First-principles data

Within r2SCAN, with faces that a learned potential relaxed and DFT didn't, CsCl-type NiAl is found to have a 5 nm particle formation energy from slabs optimized with a machine learning potential rather than DFT of -0.489 eV per atom.
KCaBi (Pnma) was studied in r2SCAN+rVV10, with faces that a learned potential relaxed and DFT didn't, where its 5 nm particle formation energy from slabs optimized with a machine learning potential rather than DFT equals -0.732 eV per atom.